DFT results

Formula & System & Functional & Remark & Result \\
\hline
H-capped Si$_{0.5}$Ge$_{0.5}$(100)-(2×1) (one H per dimer atom) after uptake of 0.8 HF per nm² & 1.23 nm² supercell & r2SCAN+rVV10 & a rebuilt layer, which a real surface needn't reach; one random arrangement of the alloy & Q$_{Bader}$ (mean, before modification) of surface Si that ends up bonded to 1 added F 0.76 e; mean net atomic charge (Bader) after modification, surface Si with 1 added F neighbors 1.49 e; starting mean length of the surviving Si–Si back bonds at surface Si to which 1 added F will be bonded 2.356 Å; mean bond distance from surface Si carrying 1 added F to its back-bonded Si neighbors, intact bonds, after modification 2.351 Å \\
initially bare Al(100), after adsorbing 18.9 F per nm² & 1.27 nm² cell & r2SCAN+rVV10 & a rebuilt layer, which a real surface needn't reach & mean Bader charge before the modification, lifted surface Al bonded to 6 F of the added atoms 0.00 e; Bader charge after modification (mean), lifted surface Al bonded to 6 added F 2.65 e; average length of the intact Al–Al back bonds before surface modification, for a lifted surface Al that binds 6 added F 2.820 Å; ⟨d_Al–Al⟩ of intact back bonds on the modified surface (lifted surface Al bearing 6 added F) 3.120 Å \\